1. ordered Ga0.625Al0.375P0.125Sb0.875 (No. 25): r²SCAN energy of formation -0.3 eV per atom
2. B2FeMo2 (No. 127), +0.8% (110) biaxial strain: r²SCAN strain normal to the (110) plane -0.498 %